Simulation summary

formula, case, observed, theory, computed bandgap [eV]
cubic yttrium trihydride, -, "YH3 (hexagonal, P-3c1): band gap 2.6 eV", r2SCAN, 0.00
B20 SnRh, [110] axis strained uniaxially by +0.5%, -, r2SCAN, 0.00